Calculated properties

* NbTiO4 (100) surface (space group #119), 7.8 Å film: RPBE theoretical energy gap 0.00 eV